Computed values

| crystal | space group | functional | result |
|---|---|---|---|
| lanthanum titanium oxide LaTi<sub>6</sub>O<sub>12</sub> | Cm | r2SCAN+U | electric field gradient V<sub>zz</sub> at La 27.5 ×10²¹ V/m²; La-site field-gradient asymmetry parameter 0.08; magnitude of C<sub>Q</sub>(La) 137 MHz; highest-frequency La NQR line 29.3 MHz |
| cesium lead cadmium sulfide Cs<sub>2</sub>PbCd<sub>2</sub>S<sub>4</sub> | C2/m | r2SCAN+rVV10 | electric field gradient V<sub>zz</sub> at Cd -7.71 ×10²¹ V/m²; Cd-site field-gradient asymmetry parameter 0.84 |
| SeBrCl<sub>3</sub> | Cc | r2SCAN+rVV10 | electric field gradient V<sub>zz</sub> at Se -10.5 ×10²¹ V/m²; Se-site field-gradient asymmetry parameter 0.05; electric field gradient V<sub>zz</sub> at Br 77.7 ×10²¹ V/m²; Br-site field-gradient asymmetry parameter 0.03; magnitude of C<sub>Q</sub>(Br) 580 MHz; highest-frequency Br NQR line 290 MHz |
| RbCdMnBr5 | C2/c | r2SCAN+U+rVV10 | electric field gradient V<sub>zz</sub> at Mn -1.50 ×10²¹ V/m²; Mn-site field-gradient asymmetry parameter 0.80; magnitude of C<sub>Q</sub>(Mn) 11.9 MHz; highest-frequency Mn NQR line 3.26 MHz |
| zinc manganese plutonium oxide Zn<sub>2</sub>MnPuO<sub>6</sub> | C2/c | r2SCAN+U | electric field gradient V<sub>zz</sub> at Zn 1.49 ×10²¹ V/m²; Zn-site field-gradient asymmetry parameter 0.60; magnitude of C<sub>Q</sub>(Zn) 4.41 MHz; highest-frequency Zn NQR line 1.25 MHz; electric field gradient V<sub>zz</sub> at Mn 4.86 ×10²¹ V/m²; Mn-site field-gradient asymmetry parameter 0.15 |
| lanthanum nickel copper silicide La<sub>2</sub>NiCu<sub>3</sub>Si<sub>4</sub> | P-4m2 | r²SCAN | electric field gradient V<sub>zz</sub> at La 1.88 ×10²¹ V/m²; La-site field-gradient asymmetry parameter 0.72; magnitude of C<sub>Q</sub>(La) 9.37 MHz; highest-frequency La NQR line 1.90 MHz; electric field gradient V<sub>zz</sub> at Ni -0.80 ×10²¹ V/m²; Ni-site field-gradient asymmetry parameter 0.00 |
| cesium bismuth magnesium iodide CsBiMgI<sub>6</sub> | P312 | r2SCAN+rVV10 | electric field gradient V<sub>zz</sub> at Cs -4.37 ×10²¹ V/m²; Cs-site field-gradient asymmetry parameter 0.00; magnitude of C<sub>Q</sub>(Cs) 0.363 MHz; highest-frequency Cs NQR line 0.078 MHz; electric field gradient V<sub>zz</sub> at Bi -1.44 ×10²¹ V/m²; Bi-site field-gradient asymmetry parameter 0.00 |
| Sc5Ga4Al | P4/mmm | r²SCAN | electric field gradient V<sub>zz</sub> at Al 0.10 ×10²¹ V/m²; Al-site field-gradient asymmetry parameter 0.00; magnitude of C<sub>Q</sub>(Al) 0.345 MHz; highest-frequency Al NQR line 0.103 MHz |
| PbHf(AsO<sub>4</sub>)<sub>2</sub> | C2/m | r²SCAN | electric field gradient V<sub>zz</sub> at Pb -17.0 ×10²¹ V/m²; Pb-site field-gradient asymmetry parameter 0.66; electric field gradient V<sub>zz</sub> at Hf -17.7 ×10²¹ V/m²; Hf-site field-gradient asymmetry parameter 0.21; magnitude of C<sub>Q</sub>(Hf) 1442 MHz; highest-frequency Hf NQR line 308 MHz |
| scandium magnesium titanium carbide Sc<sub>2</sub>MgTiC | P4/mmm | r²SCAN | electric field gradient V<sub>zz</sub> at C -1.07 ×10²¹ V/m²; C-site field-gradient asymmetry parameter 0.04 |
| radium chromium tantalum oxide Ra<sub>2</sub>CrTaO<sub>6</sub> | Fm-3m | r2SCAN+U | electric field gradient V<sub>zz</sub> at Ra -0.022 ×10²¹ V/m²; Ra-site field-gradient asymmetry parameter 0.00; electric field gradient V<sub>zz</sub> at Cr 0.019 ×10²¹ V/m²; Cr-site field-gradient asymmetry parameter 0.00; magnitude of C<sub>Q</sub>(Cr) 0.068 MHz; highest-frequency Cr NQR line 0.034 MHz |
| KCdB<sub>3</sub>O<sub>6</sub> | C2/c | r²SCAN | electric field gradient V<sub>zz</sub> at K 2.18 ×10²¹ V/m²; K-site field-gradient asymmetry parameter 0.32; magnitude of C<sub>Q</sub>(K) 3.18 MHz; highest-frequency K NQR line 1.62 MHz; electric field gradient V<sub>zz</sub> at Cd 6.07 ×10²¹ V/m²; Cd-site field-gradient asymmetry parameter 0.97 |
| Zr-Co-Pd compound Zr<sub>8</sub>Co<sub>2</sub>Pd | C2/m | r²SCAN | electric field gradient V<sub>zz</sub> at Co 5.29 ×10²¹ V/m²; Co-site field-gradient asymmetry parameter 0.68; magnitude of C<sub>Q</sub>(Co) 53.7 MHz; highest-frequency Co NQR line 10.9 MHz; electric field gradient V<sub>zz</sub> at Pd -6.01 ×10²¹ V/m²; Pd-site field-gradient asymmetry parameter 0.50 |
| PaS<sub>2</sub>I | Pmmn | r2SCAN+rVV10 | electric field gradient V<sub>zz</sub> at Pa 7.30 ×10²¹ V/m²; Pa-site field-gradient asymmetry parameter 0.06; electric field gradient V<sub>zz</sub> at S 0.51 ×10²¹ V/m²; S-site field-gradient asymmetry parameter 0.85; magnitude of C<sub>Q</sub>(S) 0.861 MHz; highest-frequency S NQR line 0.480 MHz |
| Na2Pd(OH)6 | P-3 | r2SCAN+rVV10 | electric field gradient V<sub>zz</sub> at Na 0.77 ×10²¹ V/m²; Na-site field-gradient asymmetry parameter 0.00; magnitude of C<sub>Q</sub>(Na) 1.94 MHz; highest-frequency Na NQR line 0.969 MHz; electric field gradient V<sub>zz</sub> at O -13.1 ×10²¹ V/m²; O-site field-gradient asymmetry parameter 0.65 |
| GeV<sub>2</sub>S<sub>4</sub> | C2/m | r²SCAN | electric field gradient V<sub>zz</sub> at Ge 0.70 ×10²¹ V/m²; Ge-site field-gradient asymmetry parameter 0.88; magnitude of C<sub>Q</sub>(Ge) 3.33 MHz; highest-frequency Ge NQR line 0.518 MHz; electric field gradient V<sub>zz</sub> at V 2.49 ×10²¹ V/m²; V-site field-gradient asymmetry parameter 0.36 |